[Ce(C₆H₆O₇)(H₂O)₅]²⁺ complex in water, square antiprismatic, singlet, ligand bound by 1 alcohol O and 2 carboxyl O, protonated at carboxyl O ×2; ligand, in any protonation state: citrate / ωB97M-V/SMD//B3LYP-D4 with no outer waters / Ce–O(ligand alcohol) Wiberg bond index: 1.23 / smallest Ce–O_carboxyl WBI: 0.33 / greatest Wiberg BO of any Ce–O(carboxy) bond: 0.66 / lowest Ce–O(H2O) WBI: 0.37 / highest WBI among the Ce–H2O bonds: 0.40